Relaxed structures from a DFT study of AlSb (F-43m); in shear on (111) along [11-2]

They can include metastable forms, forms that only their symmetry keeps from distorting, and reference structures, such as a clean host or a free molecule. Many lattices were held, and may come from another functional.

The crystal (AlSb), relaxed in r2SCAN with its shear strain held at 1.4% and its other strains free:
{"group": "Cm", "cell": {"a": 7.53, "b": 4.375, "c": 4.393, "beta": 125.53}, "sites": [["Al", "2a", 0.4997, 0.5, 0.9994], ["Sb", "2a", 0.2503, 0.5, 0.2506]]}

The crystal (AlSb), relaxed in r2SCAN with its shear strain held at 3.5% and its other strains free:
{"group": "Cm", "cell": {"a": 7.484, "b": 4.385, "c": 4.434, "beta": 126.0}, "sites": [["Al", "2a", 0.4991, 0.5, 0.9986], ["Sb", "2a", 0.2509, 0.5, 0.2514]]}

The crystal (AlSb), relaxed in r2SCAN with its shear strain held at 7% and its other strains free:
{"group": "Cm", "cell": {"a": 7.409, "b": 4.408, "c": 4.5, "beta": 126.84}, "sites": [["Al", "2a", 0.4983, 0.5, 0.9975], ["Sb", "2a", 0.2517, 0.5, 0.2525]]}

The crystal (AlSb), relaxed in r2SCAN with its shear strain held at 10.5% and its other strains free:
{"group": "Cm", "cell": {"a": 7.341, "b": 4.429, "c": 4.567, "beta": 127.76}, "sites": [["Al", "2a", 0.4975, 0.5, 0.9964], ["Sb", "2a", 0.2525, 0.5, 0.2536]]}

The crystal (AlSb), relaxed in r2SCAN with its shear strain held at 14% and its other strains free:
{"group": "Cm", "cell": {"a": 7.283, "b": 4.453, "c": 4.634, "beta": 128.79}, "sites": [["Al", "2a", 0.4965, 0.5, 0.9955], ["Sb", "2a", 0.2535, 0.5, 0.2545]]}

The crystal (AlSb), relaxed in r2SCAN with its shear strain held at 17.5% and its other strains free:
{"group": "Cm", "cell": {"a": 7.23, "b": 4.475, "c": 4.7, "beta": 129.86}, "sites": [["Al", "2a", 0.4955, 0.5, 0.9945], ["Sb", "2a", 0.2545, 0.5, 0.2555]]}

The crystal (AlSb), relaxed in r2SCAN with its shear strain held at 21% and its other strains free:
{"group": "Cm", "cell": {"a": 7.182, "b": 4.498, "c": 4.766, "beta": 130.99}, "sites": [["Al", "2a", 0.4943, 0.5, 0.9936], ["Sb", "2a", 0.2557, 0.5, 0.2564]]}

The crystal (AlSb), relaxed in r2SCAN with its shear strain held at 24.5% and its other strains free:
{"group": "Cm", "cell": {"a": 7.136, "b": 4.52, "c": 4.83, "beta": 132.12}, "sites": [["Al", "2a", 0.493, 0.5, 0.9924], ["Sb", "2a", 0.257, 0.5, 0.2576]]}

The crystal (AlSb), relaxed in r2SCAN with its shear strain held at 28% and its other strains free:
{"group": "Cm", "cell": {"a": 7.094, "b": 4.542, "c": 4.893, "beta": 133.3}, "sites": [["Al", "2a", 0.4914, 0.5, 0.991], ["Sb", "2a", 0.2586, 0.5, 0.259]]}

The crystal (AlSb), relaxed in r2SCAN with its shear strain held at 31.5% and its other strains free:
{"group": "Cm", "cell": {"a": 7.053, "b": 4.562, "c": 4.954, "beta": 134.49}, "sites": [["Al", "2a", 0.4894, 0.5, 0.9892], ["Sb", "2a", 0.2606, 0.5, 0.2608]]}

The crystal (AlSb), relaxed in r2SCAN with its shear strain held at 38.5% and its other strains free:
{"group": "Cm", "cell": {"a": 6.933, "b": 4.605, "c": 4.766, "beta": 132.99}, "sites": [["Al", "2a", 0.0006, 0, 0.0157], ["Sb", "2a", 0.4994, 0, 0.7343]]}

The crystal (AlSb), relaxed in r2SCAN with its shear strain held at 42% and its other strains free:
{"group": "Cm", "cell": {"a": 6.872, "b": 4.624, "c": 4.634, "beta": 131.71}, "sites": [["Al", "2a", 0.001, 0, 0.019], ["Sb", "2a", 0.499, 0, 0.731]]}

The crystal (AlSb), relaxed in r2SCAN with its shear strain held at 45.5% and its other strains free:
{"group": "Cm", "cell": {"a": 6.815, "b": 4.638, "c": 4.506, "beta": 130.41}, "sites": [["Al", "2a", 0.0013, 0, 0.023], ["Sb", "2a", 0.4987, 0, 0.727]]}

The crystal (AlSb), relaxed in r2SCAN with its shear strain held at 35% and its other strains free:
{"group": "Cm", "cell": {"a": 7.001, "b": 4.584, "c": 4.899, "beta": 134.26}, "sites": [["Al", "2a", 0.0002, 0, 0.0129], ["Sb", "2a", 0.4998, 0, 0.7371]]}

The crystal (AlSb), relaxed in PBEsol with its shear strain held at 1.4% and its other strains free:
{"group": "Cm", "cell": {"a": 7.507, "b": 4.361, "c": 4.381, "beta": 125.52}, "sites": [["Al", "2a", 0.4996, 0.5, 0.9992], ["Sb", "2a", 0.2504, 0.5, 0.2508]]}

The crystal (AlSb), relaxed in PBEsol with its shear strain held at 3.5% and its other strains free:
{"group": "Cm", "cell": {"a": 7.459, "b": 4.374, "c": 4.42, "beta": 125.96}, "sites": [["Al", "2a", 0.4992, 0.5, 0.9984], ["Sb", "2a", 0.2508, 0.5, 0.2516]]}

The crystal (AlSb), relaxed in PBEsol with its shear strain held at 7% and its other strains free:
{"group": "Cm", "cell": {"a": 7.386, "b": 4.396, "c": 4.486, "beta": 126.83}, "sites": [["Al", "2a", 0.4983, 0.5, 0.9973], ["Sb", "2a", 0.2517, 0.5, 0.2527]]}

The crystal (AlSb), relaxed in PBEsol with its shear strain held at 10.5% and its other strains free:
{"group": "Cm", "cell": {"a": 7.319, "b": 4.418, "c": 4.552, "beta": 127.78}, "sites": [["Al", "2a", 0.4973, 0.5, 0.9962], ["Sb", "2a", 0.2527, 0.5, 0.2538]]}

The crystal (AlSb), relaxed in PBEsol with its shear strain held at 14% and its other strains free:
{"group": "Cm", "cell": {"a": 7.258, "b": 4.441, "c": 4.618, "beta": 128.8}, "sites": [["Al", "2a", 0.4963, 0.5, 0.9952], ["Sb", "2a", 0.2537, 0.5, 0.2548]]}

The crystal (AlSb), relaxed in PBEsol with its shear strain held at 17.5% and its other strains free:
{"group": "Cm", "cell": {"a": 7.204, "b": 4.465, "c": 4.683, "beta": 129.9}, "sites": [["Al", "2a", 0.4952, 0.5, 0.9942], ["Sb", "2a", 0.2548, 0.5, 0.2558]]}

The crystal (AlSb), relaxed in PBEsol with its shear strain held at 21% and its other strains free:
{"group": "Cm", "cell": {"a": 7.151, "b": 4.488, "c": 4.746, "beta": 131.01}, "sites": [["Al", "2a", 0.4939, 0.5, 0.993], ["Sb", "2a", 0.2561, 0.5, 0.257]]}

The crystal (AlSb), relaxed in PBEsol with its shear strain held at 28% and its other strains free:
{"group": "Cm", "cell": {"a": 7.055, "b": 4.53, "c": 4.866, "beta": 133.35}, "sites": [["Al", "2a", 0.4903, 0.5, 0.9898], ["Sb", "2a", 0.2597, 0.5, 0.2602]]}

The crystal (AlSb), relaxed in PBEsol with its shear strain held at 31.5% and its other strains free:
{"group": "Cm", "cell": {"a": 7.008, "b": 4.552, "c": 4.923, "beta": 134.56}, "sites": [["Al", "2a", 0.4881, 0.5, 0.9879], ["Sb", "2a", 0.2619, 0.5, 0.2621]]}

The crystal (AlSb), relaxed in PBEsol with its shear strain held at 24.5% and its other strains free:
{"group": "Cm", "cell": {"a": 7.102, "b": 4.509, "c": 4.807, "beta": 132.17}, "sites": [["Al", "2a", 0.4922, 0.5, 0.9915], ["Sb", "2a", 0.2578, 0.5, 0.2585]]}

The crystal (AlSb), relaxed in RPBE with the lattice free:
{"group": "F-43m", "cell": {"a": 6.276}, "sites": [["Al", "4a", 0, 0, 0], ["Sb", "4d", 0.25, 0.25, 0.75]]}

The crystal (AlSb), relaxed in RPBE with its shear strain held at 1.4% and its other strains free:
{"group": "Cm", "cell": {"a": 7.652, "b": 4.445, "c": 4.465, "beta": 125.54}, "sites": [["Al", "2a", 0.4998, 0.5, 0.9996], ["Sb", "2a", 0.2502, 0.5, 0.2504]]}

The crystal (AlSb), relaxed in RPBE with its shear strain held at 3.5% and its other strains free:
{"group": "Cm", "cell": {"a": 7.602, "b": 4.457, "c": 4.505, "beta": 125.97}, "sites": [["Al", "2a", 0.4992, 0.5, 0.9986], ["Sb", "2a", 0.2508, 0.5, 0.2514]]}

The crystal (AlSb), relaxed in RPBE with its shear strain held at 7% and its other strains free:
{"group": "Cm", "cell": {"a": 7.529, "b": 4.476, "c": 4.574, "beta": 126.8}, "sites": [["Al", "2a", 0.4984, 0.5, 0.9975], ["Sb", "2a", 0.2516, 0.5, 0.2525]]}

The crystal (AlSb), relaxed in RPBE with its shear strain held at 10.5% and its other strains free:
{"group": "Cm", "cell": {"a": 7.462, "b": 4.498, "c": 4.642, "beta": 127.73}, "sites": [["Al", "2a", 0.4975, 0.5, 0.9965], ["Sb", "2a", 0.2525, 0.5, 0.2535]]}

The crystal (AlSb), relaxed in RPBE with its shear strain held at 14% and its other strains free:
{"group": "Cm", "cell": {"a": 7.402, "b": 4.519, "c": 4.711, "beta": 128.74}, "sites": [["Al", "2a", 0.4965, 0.5, 0.9955], ["Sb", "2a", 0.2535, 0.5, 0.2545]]}

The crystal (AlSb), relaxed in RPBE with its shear strain held at 17.5% and its other strains free:
{"group": "Cm", "cell": {"a": 7.349, "b": 4.542, "c": 4.778, "beta": 129.83}, "sites": [["Al", "2a", 0.4956, 0.5, 0.9947], ["Sb", "2a", 0.2544, 0.5, 0.2553]]}

The crystal (AlSb), relaxed in RPBE with its shear strain held at 21% and its other strains free:
{"group": "Cm", "cell": {"a": 7.301, "b": 4.563, "c": 4.846, "beta": 130.95}, "sites": [["Al", "2a", 0.4944, 0.5, 0.9936], ["Sb", "2a", 0.2556, 0.5, 0.2564]]}

The crystal (AlSb), relaxed in RPBE with its shear strain held at 24.5% and its other strains free:
{"group": "Cm", "cell": {"a": 7.255, "b": 4.585, "c": 4.911, "beta": 132.1}, "sites": [["Al", "2a", 0.493, 0.5, 0.9924], ["Sb", "2a", 0.257, 0.5, 0.2576]]}

The crystal (AlSb), relaxed in RPBE with its shear strain held at 35% and its other strains free:
{"group": "Cm", "cell": {"a": 7.112, "b": 4.645, "c": 4.977, "beta": 134.25}, "sites": [["Al", "2a", 0.0002, 0, 0.0134], ["Sb", "2a", 0.4998, 0, 0.7366]]}

The crystal (AlSb), relaxed in RPBE with its shear strain held at 31.5% and its other strains free:
{"group": "Cm", "cell": {"a": 7.173, "b": 4.622, "c": 5.036, "beta": 134.5}, "sites": [["Al", "2a", 0.489, 0.5, 0.9889], ["Sb", "2a", 0.261, 0.5, 0.2611]]}

The crystal (AlSb), relaxed in RPBE with its shear strain held at 38.5% and its other strains free:
{"group": "Cm", "cell": {"a": 7.044, "b": 4.66, "c": 4.842, "beta": 132.99}, "sites": [["Al", "2a", 0.0006, 0, 0.0168], ["Sb", "2a", 0.4994, 0, 0.7332]]}

The crystal (AlSb), relaxed in RPBE with its shear strain held at 28% and its other strains free:
{"group": "Cm", "cell": {"a": 7.211, "b": 4.605, "c": 4.974, "beta": 133.29}, "sites": [["Al", "2a", 0.4912, 0.5, 0.9908], ["Sb", "2a", 0.2588, 0.5, 0.2592]]}
